DFT results

LDA predicts that a neutral interstitial H atom in MoSTe [P3m1] (36-site supercell, all Δμ = 0 relative to the elemental phases) (remark: doubtful: it includes the strain energy of another functional's geometry) has a ΔEf of 0.6 eV.
r2SCAN predicts that neutral antisite Sb on the Si sublattice in Ni₉Si₂Sb [P4/mmm] (48-site supercell, all Δμ = 0 relative to the elemental phases) has a ΔEf of 1.7 eV.